When a (11-20) film of Ni2CuIn2 (about 8 Å thick (on the ordered crystal's own axes), with Al for the outermost In) is calculated with GGA-PBEsol, the average nearest-neighbor distance is 2.429 Å, the separation of the outermost nuclei along the surface normal is 6.290 Å and the substituent–host nearest-neighbor distance in the film is 2.283 Å.
We ran GGA-PBEsol on a (11-20) film of RuB (roughly 7 Å in thickness, outermost Ru sites occupied by Co) and found that its average nearest-neighbor distance is 1.970 Å, its separation of the outermost nuclei along the surface normal is 5.349 Å and its substituent–host nearest-neighbor distance in the film is 1.914 Å.
We ran r2SCAN meta-GGA on the (100) surface of Ni7Si3 (C2/m) (11.9 Å film) and found that its average nearest-neighbor distance is 2.315 Å, its geometric slab thickness excluding atomic radii is 10.51 Å and its shortest interatomic distance d_min is 2.280 Å.
When Hf₂PdCu₂ (100) (#127) (6.8-Å-thick slab) is calculated with r2SCAN meta-GGA, the average nearest-neighbor distance is 2.565 Å, the geometric slab thickness excluding atomic radii is 5.351 Å and the shortest interatomic distance d_min is 2.474 Å.
When Ag₂TlAsS₄ (100) (#23) (10.0-Å-thick slab) is calculated with r2SCAN meta-GGA, the average nearest-neighbor distance is 2.415 Å, the geometric slab thickness excluding atomic radii is 9.284 Å and the shortest interatomic distance d_min is 2.159 Å.
When the (110) surface of YZrZn2 (Fm-3m) (4.8 Å film) is calculated with r2SCAN meta-GGA, the average nearest-neighbor distance is 2.759 Å, the geometric slab thickness excluding atomic radii is 3.392 Å and the shortest interatomic distance d_min is 2.567 Å.
We ran r2SCAN+D3(BJ) on a sheet of Ga4Se3S (C2/m) (2 layers) and found that its average nearest-neighbor distance is 2.406 Å, its separation of the outermost nuclei along the surface normal is 12.90 Å and its average spacing between neighboring layers is 8.076 Å.
We ran GGA-PBEsol on a (11-20) film of NiF₃ (roughly 10 Å in thickness, outermost F sites occupied by Br) and found that its average nearest-neighbor distance is 1.913 Å, its separation of the outermost nuclei along the surface normal is 14.05 Å and its substituent–host nearest-neighbor distance in the film is 2.518 Å.
When a (010) film of Pd₅Ag (roughly 12 Å in thickness, outermost Pd sites occupied by Au) is calculated with GGA-PBEsol, the average nearest-neighbor distance is 2.749 Å, the separation of the outermost nuclei along the surface normal is 10.05 Å and the substituent–host nearest-neighbor distance in the film is 2.826 Å.
We ran HSE06 hybrid DFT on the (11-20) surface of NaYSSe (R3m) (6.0 Å film) and found that its average nearest-neighbor distance is 2.710 Å, its geometric slab thickness excluding atomic radii is 4.335 Å and its shortest interatomic distance d_min is 2.578 Å.
We ran GGA-PBEsol on a (100) film of AuAg4In (about 13 Å thick (on the ordered crystal's own axes), with Cu for the outermost Ag) and found that its average nearest-neighbor distance is 2.667 Å, its separation of the outermost nuclei along the surface normal is 10.12 Å and its substituent–host nearest-neighbor distance in the film is 2.534 Å.
When Ir₃CuAl₄ (110) (#123) (6.3-Å-thick slab) is calculated with r2SCAN meta-GGA, the average nearest-neighbor distance is 2.543 Å, the geometric slab thickness excluding atomic radii is 4.430 Å and the shortest interatomic distance d_min is 2.506 Å.
When the (001) surface of KAs (P212121) (17.3 Å film) is calculated with HSE06 hybrid DFT, the average nearest-neighbor distance is 2.886 Å, the geometric slab thickness excluding atomic radii is 16.37 Å and the shortest interatomic distance d_min is 2.476 Å.
When the (11-20) surface of Co2NiCu (P3m1) (7.4 Å film) is calculated with GGA-PBEsol, the average nearest-neighbor distance is 2.371 Å, the geometric slab thickness excluding atomic radii is 6.129 Å and the shortest interatomic distance d_min is 2.334 Å.
We ran r2SCAN meta-GGA on Ir₇Rh₂ (112̄0) (#162) (4.7-Å-thick slab) and found that its average nearest-neighbor distance is 2.565 Å, its geometric slab thickness excluding atomic radii is 3.364 Å and its shortest interatomic distance d_min is 2.540 Å.
We ran r2SCAN meta-GGA on the (110) surface of ZrPdAg (I4mm) (12.3 Å film) and found that its average nearest-neighbor distance is 2.763 Å, its geometric slab thickness excluding atomic radii is 9.942 Å and its shortest interatomic distance d_min is 2.671 Å.
We ran r2SCAN meta-GGA on Cu₄Zn₅ (110) (#139) (11.2-Å-thick slab) and found that its average nearest-neighbor distance is 2.536 Å, its geometric slab thickness excluding atomic radii is 9.498 Å and its shortest interatomic distance d_min is 2.501 Å.
We ran r2SCAN meta-GGA on Ni₂Cu (001) (#15) (4.0-Å-thick slab) and found that its average nearest-neighbor distance is 2.420 Å, its geometric slab thickness excluding atomic radii is 2.145 Å and its shortest interatomic distance d_min is 2.400 Å.
We ran GGA-PBEsol on the (100) surface of CaAuBi2 (I4/mmm) (9.4 Å film) and found that its average nearest-neighbor distance is 2.982 Å, its geometric slab thickness excluding atomic radii is 7.529 Å and its shortest interatomic distance d_min is 2.820 Å.
When Mg₂SSe (100) (#59) (9.4-Å-thick slab) is calculated with r2SCAN meta-GGA, the average nearest-neighbor distance is 2.537 Å, the geometric slab thickness excluding atomic radii is 7.783 Å and the shortest interatomic distance d_min is 2.450 Å.
We ran r2SCAN meta-GGA on Ba₂AuCu (112̄0) (#160) (4.5-Å-thick slab) and found that its average nearest-neighbor distance is 2.877 Å, its geometric slab thickness excluding atomic radii is 2.251 Å and its shortest interatomic distance d_min is 2.555 Å.
When the (101) surface of Sc5Zn4Al (P4/mmm) (9.7 Å film) is calculated with r2SCAN meta-GGA, the average nearest-neighbor distance is 2.832 Å, the geometric slab thickness excluding atomic radii is 9.112 Å and the shortest interatomic distance d_min is 2.767 Å.
We ran HSE06 hybrid DFT on Cs₂PdTeO₆ (112̄0) (#164) (6.4-Å-thick slab) and found that its average nearest-neighbor distance is 2.144 Å, its geometric slab thickness excluding atomic radii is 5.074 Å and its shortest interatomic distance d_min is 1.917 Å.
When ScO (112̄0) (#166) (8.2-Å-thick slab) is calculated with r2SCAN meta-GGA, the average nearest-neighbor distance is 2.030 Å, the geometric slab thickness excluding atomic radii is 6.584 Å and the shortest interatomic distance d_min is 1.995 Å.
We ran HSE06 hybrid DFT on Sr₂ScNbO₆ (010) (#14) (5.7-Å-thick slab) and found that its average nearest-neighbor distance is 2.000 Å, its geometric slab thickness excluding atomic radii is 4.780 Å and its shortest interatomic distance d_min is 1.837 Å.
We ran r2SCAN meta-GGA on the (110) surface of Ag5Zn2Ga4 (C2/m) (9.0 Å film) and found that its average nearest-neighbor distance is 2.603 Å, its geometric slab thickness excluding atomic radii is 7.770 Å and its shortest interatomic distance d_min is 2.492 Å.
When CsVSe₂ (001) (#15) (5.3-Å-thick slab) is calculated with r2SCAN meta-GGA, the average nearest-neighbor distance is 2.657 Å, the geometric slab thickness excluding atomic radii is 4.092 Å and the shortest interatomic distance d_min is 2.254 Å.
We ran GGA-PBEsol on the (11-20) surface of NbV2C2 (R-3m) (6.0 Å film) and found that its average nearest-neighbor distance is 1.975 Å, its geometric slab thickness excluding atomic radii is 4.527 Å and its shortest interatomic distance d_min is 1.880 Å.
When Ta₂Pd₃ (110) (#139) (4.0-Å-thick slab) is calculated with r2SCAN meta-GGA, the average nearest-neighbor distance is 2.638 Å, the geometric slab thickness excluding atomic radii is 1.903 Å and the shortest interatomic distance d_min is 2.634 Å.
When the (100) surface of Cd3Zn2S3Se2 (Imm2) (8.1 Å film) is calculated with HSE06 hybrid DFT, the average nearest-neighbor distance is 2.421 Å, the geometric slab thickness excluding atomic radii is 6.751 Å and the shortest interatomic distance d_min is 2.296 Å.
We ran r2SCAN meta-GGA on Sc₆Zr₂Ag (101̄0) (#189) (7.3-Å-thick slab) and found that its average nearest-neighbor distance is 2.939 Å, its geometric slab thickness excluding atomic radii is 5.386 Å and its shortest interatomic distance d_min is 2.778 Å.
When Sc₃PtGa₂Al₃ (101̄0) (#189) (11.5-Å-thick slab) is calculated with r2SCAN meta-GGA, the average nearest-neighbor distance is 2.658 Å, the geometric slab thickness excluding atomic radii is 10.37 Å and the shortest interatomic distance d_min is 2.572 Å.